First-principles data

With HSE06 + SOC, we obtain for p-type transport in ordered Cd0.5Zn0.5Te in No. 160 a Seebeck coefficient at 600 K (doping 1e+18 per cm³) of 522 μV/K, a Seebeck coefficient at 600 K (doping 1e+19 per cm³) of 330 μV/K, a Seebeck coefficient at 600 K (doping 1e+20 per cm³) of 170 μV/K and a Seebeck coefficient at 600 K (doping 1e+21 per cm³) of 55 μV/K.
With HSE06 + SOC, we obtain for n-type carriers in SrAs2O6 in No. 162 a Seebeck coefficient at 600 K (doping 1e+18 per cm³) of -484 μV/K, a Seebeck coefficient at 600 K (doping 1e+19 per cm³) of -289 μV/K and a Seebeck coefficient at 600 K (doping 1e+20 per cm³) of -118 μV/K.
With HSE06 + SOC, we obtain for p-type transport in TlCu3Se2 in No. 12 a Seebeck coefficient at 600 K (doping 1e+18 per cm³) of 546 μV/K, a Seebeck coefficient at 600 K (doping 1e+19 per cm³) of 408 μV/K, a Seebeck coefficient at 600 K (doping 1e+20 per cm³) of 216 μV/K and a Seebeck coefficient at 600 K (doping 1e+21 per cm³) of 70 μV/K.
Calculations on p-type transport in SrGa2Te4 in No. 66 with HSE06 + SOC yield a Seebeck coefficient at 600 K (doping 1e+18 per cm³) of 562 μV/K, a Seebeck coefficient at 600 K (doping 1e+19 per cm³) of 366 μV/K, a Seebeck coefficient at 600 K (doping 1e+20 per cm³) of 189 μV/K and a Seebeck coefficient at 600 K (doping 1e+21 per cm³) of 78 μV/K.